Calculated properties

When InBiS₂ (space group R3̄m) is calculated with r2SCAN, the lattice parameter a is 3.753 Å, the c is 25.35 Å, the mass density is 6.250 g/cm^3 and the mean nearest-neighbour (NN) spacing is 2.650 Å.
When KLaHf₂O₆ (space group Amm2) (initial space group Cm) is calculated with r2SCAN, the volume is 14 Å3/atom.
When Au₂CuIn (space group P4/mmm) (in the Ni₂CuIn lattice) is calculated with r2SCAN, the average DOS within approximately ±0.2 eV of the Fermi level is 0.230 states/eV per atom.
We ran MACE-MPA-0 (machine-learned potential) on LaEuMn₂O₆ (space group P4/mmm) and found that its volume is 12 Å3/atom.